Calculated properties

DFT (PBEsol) run on Ta2SrBa3O9 (space group P-3m1, no. 164), cesium substituting for barium (12-fold site), x_Cs = 11.1% finished: total spin moment m_s of the cell = 1 μ_B, largest local magnetic moment (spin contribution) = 0.108 μ_B
r2SCAN meta-GGA run on TiBaO3 (space group C222_1, no. 20), cesium substituting for barium (site 1 of 2), 1/6 substitution finished: total spin moment m_s of the cell = 1 μ_B, largest local magnetic moment (spin contribution) = 0.700 μ_B
r2SCAN meta-GGA run on CuSrO6I (space group P312, no. 149), neutral oxygen self-interstitial, 27 atoms/cell (remark: doubtful: two programs disagree under PBEsol) finished: total spin moment m_s of the cell = 6 μ_B, largest local magnetic moment (spin contribution) = 1.019 μ_B
vdW-DF-cx run on ScCu4In3O8 (space group P2/m), P substituting for O (site 2 of 4), 1 in 16 (remark: doubtful: the moment doesn't fit the electron count, so bands are partly filled on this k-mesh) finished: total spin moment m_s of the cell = 0.885 μ_B, largest local magnetic moment (spin contribution) = 0.277 μ_B
DFT (PBEsol) run on AlCr (space group Fd-3m, no. 227), neutral missing chromium atom, 32 atoms/cell (remark: doubtful: the moment doesn't fit the electron count, so bands are partly filled on this k-mesh) finished: total spin moment m_s of the cell = 4.222 μ_B, largest local magnetic moment (spin contribution) = 1.709 μ_B
DFT-LDA run on NbBiO4 (space group C2/c, no. 15), tungsten substituting for niobium, 1/4 substitution (remark: doubtful: the moment doesn't fit the electron count, so bands are partly filled on this k-mesh) finished: total spin moment m_s of the cell = 0.530 μ_B, largest local magnetic moment (spin contribution) = 0.343 μ_B
r2SCAN meta-GGA run on CuSr2B2O6 (space group P2_1/c, no. 14), neutral missing oxygen atom (site 1 of 3), 44 atoms/cell finished: total spin moment m_s of the cell = 2 μ_B, largest local magnetic moment (spin contribution) = 0.659 μ_B
HSE12 run on BiLa2SbTe2 (space group P-4m2, no. 115), manganese substituting for bismuth, 1/4 substitution (remark: doubtful) finished: total spin moment m_s of the cell = 6 μ_B
r2SCAN+rVV10 run on AlNi7 (space group Fm-3m, no. 225), neutral boron interstitial, 32 atoms/cell (remark: doubtful) finished: total spin moment m_s of the cell = 14.21 μ_B
r2SCAN meta-GGA run on Mg2PN3 (space group Cmc21), Au substituting for P, 1 in 6 finished: total spin moment m_s of the cell = 2 μ_B, largest local magnetic moment (spin contribution) = 0.457 μ_B
r2SCAN meta-GGA run on β-Co, calcium substitutional, 1/27 substitution (remark: doubtful) finished: total spin moment m_s of the cell = 46.77 μ_B
BEEF-vdW run on SnPbO3 (space group R-3, no. 148), bismuth substituting for tin, 1/8 substitution finished: total spin moment m_s of the cell = 0.999 μ_B, largest local magnetic moment (spin contribution) = 0.180 μ_B
DFT (PBEsol) run on Cd3SSe2 (space group P31m, no. 157), arsenic substituting for selenium (site 2 of 2), 1/12 substitution (remark: doubtful) finished: total spin moment m_s of the cell = 0.215 μ_B, largest local magnetic moment (spin contribution) = 0.036 μ_B
r2SCAN meta-GGA run on Cr2NbHf2C5 (space group R3m, no. 160), neutral missing niobium atom, 40 atoms/cell (remark: doubtful: the cells may differ in a second way, such as a distortion that only some of them made, so their differences needn't come from the stated change) finished: total spin moment m_s of the cell = 12.57 μ_B
PBEsol+SOC run on Cd3LiCsO4 (space group Cm, no. 8), neutral missing cadmium atom (site 1 of 3), 27 atoms/cell finished: total spin moment m_s of the cell = 1.996 μ_B, largest local magnetic moment (spin contribution) = 0.533 μ_B, maximum absolute m_orb over all atomic sites = 0.007 μ_B
AM05 run on Rb2SiH5F (space group I4mm, no. 107), neutral missing rubidium atom, 36 atoms/cell (remark: doubtful: the moment doesn't fit the electron count, so bands are partly filled on this k-mesh) finished: total spin moment m_s of the cell = 0.815 μ_B, largest local magnetic moment (spin contribution) = 0.033 μ_B